According to r2SCAN, an In atom (neighbours O at 2.16, 2.22, 2.29, 2.30 and 2.36 Å; H at 1.80 Å; nearest metal In at 3.29 Å; 1.8 Å from the defect) at interstitial H (charge -1; as H on metal; nearest metals In at 1.8 Å, In at 2.2 Å, In at 2.8 Å, Ga at 3.6 Å and In at 3.6 Å) in amorphous In-Ga-Zn oxide (In:Ga:Zn = 3:1:1) (remark: such values missed their lab check, which had only other elements; a learned potential made the glass; the structure isn't a minimum in HSE06; usually not the lowest form at this charge; includes a lasting rearrangement of the glass) has an indium-115 quadrupolar coupling C_Q of -320 MHz and an electric field gradient asymmetry parameter of 0.55.
At the rev-vdW-DF2 level, a single Pb adatom on Cl-terminated Si(111) (one Cl per surface Si atom) (remark: the same calculation in r2SCAN+rVV10 missed its lab check on metal adatoms) shows an energy of adsorption from the free atom (negative for stable adsorption) of -1.133 eV.
At the G0W0@ωB97X-D3(BJ)//ωB97X-D3(BJ) level, gaseous GeMe3(OSiH3) (name: trimethyl(siloxy)germane) shows a BE of occupied level 1 (levels counted from the highest, degeneracies grouped) of 10.4 eV, a BE of occupied level 2 (levels counted from the highest, degeneracies grouped) of 10.6 eV, a BE of occupied level 3 (levels counted from the highest, degeneracies grouped) of 11.6 eV, a BE of occupied level 4 (levels counted from the highest, degeneracies grouped) of 13.2 eV, a BE of occupied level 5 (levels counted from the highest, degeneracies grouped) of 13.4 eV and a BE of occupied level 6 (levels counted from the highest, degeneracies grouped) of 14.0 eV.
According to r2SCAN ΔSCF on r2SCAN+rVV10 geometries, a Cl atom (bonded to Ti of the surface) of reacted SiHCl3 (split into Cl2HSi (on O and Ti) and Cl (on Ti)) on clean anatase TiO2(101) (0.86 nm⁻² coverage) (remark: its lab check passed, but had no case like this; other products may be lower) has a Cl 2p3/2 BE (vs. E_vac of the adsorbate-free surface, one-point calibration to experiment) of 203.21 eV.